Simulation summary

Compound & Case & Functional & Remark & log10 of the net rate per site in s⁻¹ at 150 °C, for this reaction in the absence of competing ones & log10 of the net rate per site in s⁻¹ at 250 °C, for this reaction in the absence of competing ones & log10 of the net rate per site in s⁻¹ at 350 °C, for this reaction in the absence of competing ones \\
\hline
methylated amorphous SiO2 (a model of SiOCH), with 2.8 Si-CH3 and 1.4 OH per nm² & reaction O-[C4H12NSi]* + Hf(NMe2)4 → O-Hf(NMe2)3* + [C4H12NSi]NMe2 (Hf(NMe2)4 = tetrakis(dimethylamido)hafnium) at a full inhibitor layer of bis(dimethylamino)dimethylsilane (bound by SiMe2(NMe2)2 + H* → SiC4H12N* + C2H7N; 0.7 per nm²), 1.45 nm² cell, gas at 10 Pa & transition-state theory on optB88-vdW//r²SCAN+rVV10 & not checked against measurements; one patch of a glass that a learned potential made; the slab may have a lower form; with estimated vibrations & -19.6 & -16.9 & -15.0 \\